Calculated properties

rock-salt ZrN (Fm-3m), Cl on N's site by DFT-r2SCAN (remark: not checked against measurements) → elastic dipole P, with P$_{ij}$ = P δ$_{ij}$ (positive for expansion of the host) 19.4 eV
W at the Σ7 (0001) twist boundary in hexagonal close-packed Ru, ground-state solute position, one solute per 1.33 nm² of boundary by DFT-r2SCAN → nearest Ru neighbor distance of the W solute 2.66 Å, net atomic charge of the W solute (Bader) 0.85 e, V$_{Vor}$(W solute) 13.9 Å^3
single N-for-O substitution in amorphous-phase InGaZnO$_4$, where the removed O had bonds to Ga (1.85 Å), Zn (2.05 Å) and In (2.16 and 2.55 Å) by HSE06 (relaxed in HSE06) (remark: a learned potential made the glass; not checked against measurements, and a related check on crystals missed; one site in one model) → effective U of the defect 0.02 eV
cleavage of the Si-Si bond in the Si model cluster SiH(SiH$_3$)$_2$-SiH$_3$ by HO$_2$⁻ in aqueous solution with retention of the anion's O-O bond, 1 M etchant, 3 more waters treated explicitly, associative channel by ωB97M-V/SMD//B3LYP-D4 (remark: this method missed its lab check; the change with temperature is unreliable) → Gibbs energy of activation at 80 °C taken as the largest increase from the reactants or any preceding minimum 93.4 kJ mol⁻¹, log₁₀(k$_{TST}$/s⁻¹) per bond (80 °C, [etchant] = 1 M) -1.0
monoclinic HfO$_2$ (P2$_1$/c), B$_\text{i}$, spin-polarized, total moment 1 μB at charge state -2 and 0 μB at charge state -3, not the lowest-energy structure but a metastable one at charge state -2 by DFT-r2SCAN (remark: one charge is never the lowest (negative U); such barriers missed their lab check, and real ones can be far lower) → classical activation energy for electron capture at charge -2, from the CC diagram 0.00 eV, nonradiative electron capture barrier in the Marcus approximation, charge state -2 before capture 0.00 eV
reaction Al(N(CH3)2)2(EtCp)* → Al(N(CH3)2)(EtCp)* + N(CH3)2* on Al/Ir-terminated IrAl(110) by harmonic transition-state theory on r2SCAN+rVV10//rev-vdW-DF2 (remark: the same calculation in rev-vdW-DF2 missed its lab check on barriers) → base-10 logarithm of the forward reaction rate constant in s⁻¹ at 200 °C 1.3, base-10 logarithm of the forward reaction rate constant in s⁻¹ at 300 °C 3.4, base-10 logarithm of the forward reaction rate constant in s⁻¹ at 400 °C 4.9, log10 of the reverse reaction rate per site in s⁻¹ at unit coverages and 300 °C 2.5, base-10 logarithm of the reactive sticking coefficient at 300 °C 0.0
bare Mo(110) surface, reaction Mo(NMe2)4 → C8H23MoN4* + H* (by C-H scission; Mo(NMe2)4 = tetrakis(dimethylamido)molybdenum), simulation cell cross-section 1.12 nm² by RPBE//r2SCAN+rVV10 (remark: not checked against measurements; other bonds change too) → ΔE$_{rxn}$ (separated reactants → adsorbed products, surface annealed) -1.47 eV
the gas-phase reaction Al(NMe2)3 + H2O → Al(NMe2)2(OH) + HNMe2 by transition-state theory on ωB97M(2)//PBE0-D3(BJ) (remark: not checked against measurements; the reactants first form a complex; the barrier from the reactants' complex may be much higher) → log10 k$_{eff}$ (s⁻¹) per molecule at 100 Pa co-reactant pressure and 300 °C 6.6, log10 k$_{eff}$ (s⁻¹) per molecule at 100 Pa co-reactant pressure and 400 °C 6.0
the gas-phase reaction TiI4 → TiI3 + I by r2SCAN+rVV10//PBE0-D3(BJ) (remark: not checked against measurements) → reaction enthalpy at 298 K 261.4 kJ mol⁻¹
amorphous mixed oxide of indium, gallium and zinc in the atomic proportions 1:2:1, H atom (of a hydroxyl; nearest O at 0.984 and 1.70 Å; its O has Ga at 2.05 Å (which has 5 O), Ga at 2.20 Å (4 O), In at 2.40 Å (7 O)) at interstitial H (charge -1; as a hydroxyl; nearest metals Ga at 2.5 Å, Ga at 2.6 Å, Ga at 2.6 Å, Ga at 2.6 Å and In at 2.6 Å) by LAK on r2SCAN geometries (remark: such values missed their lab check, which had only other elements; a learned potential made the glass; metals trap two of the electrons, and in HSE06 such forms are almost never as stable as charge +1) → nuclear quadrupole coupling constant C_Q of ²H 0.223 MHz, asymmetry parameter η of the electric field gradient tensor 0.04
SiO$_2$/Si$_{0.75}$Ge$_{0.25}$(110) interface with the Si$_{0.75}$Ge$_{0.25}$ strained to Si, Si dangling bond (backed by three Si, a centre of the Pb family) near the interface, 0.9 Å into the Si0.75Ge0.25 from interface 1, total charge 0, reaction: Si• + H2 → Si-H + H by DFT-r2SCAN (remark: one path at one site in one model; the released atom ends up bonded, not free; the same calculation in HSE06 missed its lab check) → transition-state energy relative to the isolated neutral dangling bond and gas-phase H$_2$ 1.06 eV, ΔE of reaction, isolated reactants to isolated products 1.23 eV
the reaction cyclo[C(CHCH)CCHCHCH]* + O* → cyclo[C(CCH)CCHCHCH]* + OH* on Rh(211) by RPBE//rev-vdW-DF2 → reaction barrier referenced to the separately adsorbed reactants 1.48 eV
amorphous In$_2$O$_3$ (a-In$_2$O$_3$), In atom (bonded to 5 O; 2.84 Å from the defect) at interstitial H (charge +1; as a hydroxyl; nearest metals In at 2.7 Å, In at 2.7 Å, In at 2.7 Å, In at 2.8 Å and In at 2.9 Å) by DFT-r2SCAN (remark: such values missed their lab check, which had only other elements; a learned potential made the glass) → QCC C_Q for In-115 -364 MHz, asymmetry parameter η of the electric field gradient tensor 0.23
wurtzite-structure AlN containing 16.7 at.% magnesium and 16.7 at.% silicon relative to total cations, (0001) film, -3% biaxial strain, one Al$_{32}$Mg$_8$Si$_8$N$_{48}$ SQS by DFT-PBEsol (remark: the same calculation in r2SCAN+rVV10 missed its lab check) → high-frequency dielectric constant perpendicular to the c axis 4.54, high-frequency relative permittivity ε$_∞$ along c 4.85
gas-phase dissociative electron attachment e⁻ + GeH2Me2 → GeH2Me + CH3⁻ by B2GP-PLYP-D3(BJ)//ωB97X-D3(BJ) (remark: not checked against measurements) → 0 K thermochemical limit for the reaction 3.38 eV
diamond cubic Si (Fd$\bar{3}$m), interstitial Zn (Zn$_\text{i}$) diffusion, path: the lowest for long-range travel, charge +2 by DFT-PBEsol → activation energy for migration 0.39 eV
solid Gd(C12H22NO2)3 (C12H22NO2 has SMILES CCC(C=C([O-])C(C)(C)C)=NCCOC), molecular solid in P$\bar{1}$, primitive cell of 2 formula units, assumed to pack like the corresponding neodymium compound by PBE0-D4//rev-vdW-DF2 (remark: the same calculation in rev-vdW-DF2 missed its lab check on differences between like compounds) → ΔE$_{sub}$ (static, no vibrations) 146.4 kJ mol⁻¹, ΔH$_{subl}$ at 298 K (est., static energy less 2RT) 141.4 kJ mol⁻¹, change in D4 dispersion energy on sublimation (static, gas minus crystal) 186.3 kJ mol⁻¹
amorphous HfO$_2$ film with TiN(001) top and bottom electrodes and 5.2 × 10¹⁴ cm⁻² of extra oxygen, added O atom (bonded to 2 Ti at 1.87 to 1.90 Å and 1 Hf at 2.09 Å; 1.5 Å into the amorphous HfO2 from the electrode's outer plane) at interstitial O (1.5 Å into the amorphous HfO2 from the electrode's outer plane) in a stack by DFT-r2SCAN (remark: one small model of the interface; the stack has a lower, rebuilt form; includes a wider rearrangement of the stack; atoms move off their sites) → topological (Bader) charge of O in the ground state -1.14 e, electron gain on the core-hole atom in bands within about 1 eV of the Fermi level 0.00
clean Si(001)-(2×1) with a single substitutional Sn in the top layer, at the nearest equivalent site not directly bonded to the reaction site, reaction BH3(g) → BH2* + H* (dissociative adsorption) at the two atoms of one dimer (bare Si and bare Si), periodic surface cell, 2.36 nm² by HSE06-D3(BJ)//r2SCAN+rVV10 (remark: r2SCAN+rVV10 missed its lab check on barriers) → surface reaction barrier from the adsorbed reactant, E$_{act}$ 0.10 eV, saddle-point energy relative to the separated reactants -2.02 eV, reverse reaction barrier 0.01 eV
an isolated pair of neutral S and Ba atoms, lowest electronic state found, relative to the separate atoms by scalar-relativistic PBE0 (remark: not checked against measurements) → potential energy of interaction with the atoms 2 Å apart -1.444 eV, potential energy of interaction with the atoms 2.2 Å apart -3.731 eV
AlH–N(CH$_3$)$_2$ bond cleavage in adsorbed AlH(N(CH$_3$)$_2$), leaving AlH* and N(CH$_3$)$_2$*, on the Al/Co-terminated (110) surface of CoAl by rev-vdW-DF2 → Al-N separation at the saddle point for the dissociating bond 2.17 Å, absolute value of the transition-state imaginary frequency, frozen slab 39 cm^-1, Q$_{ads}$^TS (Bader, net) 0.38 e, ZPE correction to E$_a$,fwd -0.02 eV
polar orthorhombic (Pca21) ZrO2 with Ga on 6.25% of the cation sites and F on 3.12% of the anion sites, stress-free, one quasi-random Zr30Ga2O62F2 cell by r2SCAN+rVV10 → mean Born effective charge on Ga atoms 3.53 e, mean Born effective charge on Zr atoms 5.34 e, mean Born effective charge on O atoms -2.65 e, mean Born effective charge on F atoms -1.58 e
alpha-cristobalite SiO$_2$ (101) surface carrying 4.9 × 10¹⁴ single silanols/cm², band of the antisymmetric deformation of CH3 bonded to Si (4 modes per cell) at the reacting site after the step O-H* + SiMe3Cl → O-SiMe2Cl* + CH4, supercell cross-section 1.6 nm² by DFT-PBEsol (remark: not checked against measurements; the product may have lower forms; rough, from few k-points) → IR intensity per cell summed over both in-plane directions 6.8 km/mol
Si–O bond cleavage in Si(OH)$_3$-OSiH$_3$ (a cluster model of SiO$_2$) by OH⁻ in aqueous solution, 1 further explicit water, etchant at 1 mol/L, associative path by LC-ωPBE-D3(BJ)/SMD//B3LYP-D4 (remark: this method missed its lab check; the change with temperature is unreliable; with so few waters the separated reactants lie too high, so the etchant seems too reactive) → log₁₀(k$_{TST}$/s⁻¹) per bond (80 °C, [etchant] = 1 M) 5.0